First-principles data

* reaction Rh(acac)(CO)2* → Rh(CO)2* + acac* on Rh(111) precovered with 1.3 acac per nm², 1.57 nm² cell, acac: acetylacetonate: harmonic transition-state theory on rev-vdW-DF2 (remark: this method missed its lab check on clean surfaces' barriers; may be too fast, as any rise to the separated fragments isn't counted) log10 of the rate constant of the forward reaction in s⁻¹ at 200 °C 1.9, log10 of the rate constant of the forward reaction in s⁻¹ at 300 °C 4.1, log10 of the rate constant of the forward reaction in s⁻¹ at 400 °C 5.6, log₁₀ of the reaction probability per gas-surface collision at 300 °C, without blocking by the layer 0.0
* the reaction Mo(EtCp)* + O* → Mo* + cyclo[C(CH2CH3)(O)CHCHCHCH]* on Mo(110): harmonic transition-state theory on rev-vdW-DF2 (remark: this method missed its lab check on barriers; a lower path, on which other bonds change too, may exist) log10 of the site-normalized forward rate constant in s⁻¹ at unit coverages, 200 °C -15.6, log10 of the site-normalized forward rate constant in s⁻¹ at unit coverages, 300 °C -10.5, log10 of the site-normalized forward rate constant in s⁻¹ at unit coverages, 400 °C -6.9, log10 of the site-normalized backward rate constant in s⁻¹ at unit coverages, 300 °C 3.9
* reaction TiCpCl3* + H* → TiCl3* + CpH* on Si-terminated C54-TiSi2(111): harmonic transition-state theory on r²SCAN+rVV10//rev-vdW-DF2 (remark: the same calculation in rev-vdW-DF2 missed its lab check on barriers; the path may rise further; only an estimate, as no saddle converged) log10 of the site-normalized forward rate constant in s⁻¹ at unit coverages, 200 °C -10.3, log10 of the site-normalized forward rate constant in s⁻¹ at unit coverages, 300 °C -6.3, log10 of the site-normalized forward rate constant in s⁻¹ at unit coverages, 400 °C -3.5, log10 of the site-normalized backward rate constant in s⁻¹ at unit coverages, 300 °C -1.5
* elementary step CCOH* + * → CCO* + H* on Ru(10-11): harmonic transition-state theory on r²SCAN+rVV10//rev-vdW-DF2 (remark: the same calculation in rev-vdW-DF2 missed its lab check on barriers) log10 of the rate constant of the forward reaction in s⁻¹ at 200 °C 3.4, log10 of the rate constant of the forward reaction in s⁻¹ at 300 °C 5.1, log10 of the rate constant of the forward reaction in s⁻¹ at 400 °C 6.3, log10 of the site-normalized backward rate constant in s⁻¹ at unit coverages, 300 °C -2.5
* the reaction MoH2Cp2* + H* → MoHCp2* + H2* on Si-terminated hexagonal MoSi2(10-11): harmonic transition-state theory on rev-vdW-DF2 (remark: this method missed its lab check on barriers) log10 of the site-normalized forward rate constant in s⁻¹ at unit coverages, 200 °C 3.9, log10 of the site-normalized forward rate constant in s⁻¹ at unit coverages, 300 °C 5.4, log10 of the site-normalized forward rate constant in s⁻¹ at unit coverages, 400 °C 6.5
* bond-breaking step that turns adsorbed CH<sub>3</sub>NHCH<sub>2</sub>CH<sub>2</sub>N(CH<sub>3</sub>)CH<sub>3</sub> into adsorbed CH<sub>3</sub>N(CH<sub>3</sub>)CH<sub>2</sub>CH<sub>2</sub>NCH<sub>3</sub> plus hydrogen adatom on Ni/Si-terminated NiSi(111): harmonic transition-state theory on rev-vdW-DF2 (remark: this method missed its lab check on barriers) log10 of the rate constant of the forward reaction in s⁻¹ at 200 °C 8.3, log10 of the rate constant of the forward reaction in s⁻¹ at 300 °C 9.3, log10 of the rate constant of the forward reaction in s⁻¹ at 400 °C 9.9, log10 of the site-normalized backward rate constant in s⁻¹ at unit coverages, 300 °C 1.7, log₁₀ of the surface reaction probability per collision from the gas phase at 300 °C 0.0
* cyclo[CCH<sub>2</sub>CH<sub>2</sub>CHCH(O)CH<sub>2</sub>CH<sub>2</sub>CH]* → cyclo[CCCH<sub>2</sub>CH<sub>2</sub>CH(O)CHCH<sub>2</sub>CH<sub>2</sub>]* + H* on Ir(211): harmonic transition-state theory on optB88-vdW//rev-vdW-DF2 (remark: the same calculation in rev-vdW-DF2 missed its lab check on barriers) log10 of the rate constant of the forward reaction in s⁻¹ at 200 °C 10.0, log10 of the rate constant of the forward reaction in s⁻¹ at 300 °C 10.6, log10 of the rate constant of the forward reaction in s⁻¹ at 400 °C 10.9, log10 of the site-normalized backward rate constant in s⁻¹ at unit coverages, 300 °C 5.5
* step Al(acac)I2_ad → Al(acac)I_ad + I_ad on the Al/Sc-terminated Al<sub>3</sub>Sc(111) slab, acac: acetylacetonate: harmonic transition-state theory on r²SCAN+rVV10//rev-vdW-DF2 (remark: the same calculation in rev-vdW-DF2 missed its lab check on barriers) log10 of the rate constant of the forward reaction in s⁻¹ at 200 °C 10.7, log10 of the rate constant of the forward reaction in s⁻¹ at 300 °C 11.0, log10 of the rate constant of the forward reaction in s⁻¹ at 400 °C 11.2, log10 of the site-normalized backward rate constant in s⁻¹ at unit coverages, 300 °C 9.9, log₁₀ of the surface reaction probability per collision from the gas phase at 300 °C 0.0
* reaction CN* → C* + N* on Si-terminated TiSi(210) (axes b < c < a): harmonic transition-state theory on r²SCAN+rVV10//rev-vdW-DF2 (remark: the same calculation in rev-vdW-DF2 missed its lab check on barriers) log10 of the rate constant of the forward reaction in s⁻¹ at 200 °C -3.8, log10 of the rate constant of the forward reaction in s⁻¹ at 300 °C -0.8, log10 of the rate constant of the forward reaction in s⁻¹ at 400 °C 1.2
* the reaction CN* → C* + N* on Al-terminated Al3Ti(110): harmonic transition-state theory on RPBE//rev-vdW-DF2 log10 of the rate constant of the forward reaction in s⁻¹ at 200 °C 1.9, log10 of the rate constant of the forward reaction in s⁻¹ at 300 °C 3.8, log10 of the rate constant of the forward reaction in s⁻¹ at 400 °C 5.2, log10 of the site-normalized backward rate constant in s⁻¹ at unit coverages, 300 °C 2.0
* cyclo[CH<sub>2</sub>CHCHCH<sub>2</sub>CHCHCHCH]* → cyclo[CH<sub>2</sub>CHCHCHCHCHCHCH]* + H* on Cu(111): harmonic transition-state theory on r²SCAN+rVV10//rev-vdW-DF2 (remark: the same calculation in rev-vdW-DF2 missed its lab check on barriers) log10 of the rate constant of the forward reaction in s⁻¹ at 200 °C 6.3, log10 of the rate constant of the forward reaction in s⁻¹ at 300 °C 7.6, log10 of the rate constant of the forward reaction in s⁻¹ at 400 °C 8.6, log10 of the site-normalized backward rate constant in s⁻¹ at unit coverages, 300 °C 3.7, log₁₀ of the surface reaction probability per collision from the gas phase at 300 °C 0.0
* the reaction BH2* → BH* + H* on Ni(111): harmonic transition-state theory on rev-vdW-DF2 (remark: this method missed its lab check on barriers) log10 of the rate constant of the forward reaction in s⁻¹ at 200 °C 12.4, log10 of the rate constant of the forward reaction in s⁻¹ at 300 °C 12.6, log10 of the rate constant of the forward reaction in s⁻¹ at 400 °C 12.7, log10 of the site-normalized backward rate constant in s⁻¹ at unit coverages, 300 °C 10.5
* cleavage of hydrogen from surface-bound SiH<sub>3</sub>, with SiH<sub>2</sub> and H both staying adsorbed, on NiSi<sub>2</sub>(111) terminated by silicon: harmonic transition-state theory on optB88-vdW//rev-vdW-DF2 (remark: the same calculation in rev-vdW-DF2 missed its lab check on barriers) log10 of the rate constant of the forward reaction in s⁻¹ at 200 °C 3.6, log10 of the rate constant of the forward reaction in s⁻¹ at 300 °C 5.1, log10 of the rate constant of the forward reaction in s⁻¹ at 400 °C 6.1, log10 of the site-normalized backward rate constant in s⁻¹ at unit coverages, 300 °C 6.9
* surface step Ru(C<sub>6</sub>H<sub>6</sub>)(ads) → Ru(ads) + C<sub>6</sub>H<sub>6</sub>(ads) on RuAl(100) with Al termination: harmonic transition-state theory on RPBE//rev-vdW-DF2 (remark: only an estimate, as no saddle converged) log10 of the rate constant of the forward reaction in s⁻¹ at 200 °C -9.8, log10 of the rate constant of the forward reaction in s⁻¹ at 300 °C -5.8, log10 of the rate constant of the forward reaction in s⁻¹ at 400 °C -3.0, log10 of the site-normalized backward rate constant in s⁻¹ at unit coverages, 300 °C 5.2
* bond scission in Mo(OH)Cl* to give MoCl* and OH* on a β-Mo<sub>2</sub>N(001) slab terminated by Mo and N atoms: harmonic transition-state theory on r²SCAN+rVV10//rev-vdW-DF2 (remark: the same calculation in rev-vdW-DF2 missed its lab check on barriers) log10 of the rate constant of the forward reaction in s⁻¹ at 200 °C 2.0, log10 of the rate constant of the forward reaction in s⁻¹ at 300 °C 4.1, log10 of the rate constant of the forward reaction in s⁻¹ at 400 °C 5.6, log10 of the site-normalized backward rate constant in s⁻¹ at unit coverages, 300 °C 10.1
* elementary step CH<sub>2</sub>CHC* → CH<sub>2</sub>* + CHC* on Si-terminated PtSi(011) (b < a < c setting): harmonic transition-state theory on RPBE//rev-vdW-DF2 log10 of the rate constant of the forward reaction in s⁻¹ at 200 °C -0.2, log10 of the rate constant of the forward reaction in s⁻¹ at 300 °C 2.4, log10 of the rate constant of the forward reaction in s⁻¹ at 400 °C 4.2, log10 of the site-normalized backward rate constant in s⁻¹ at unit coverages, 300 °C 5.7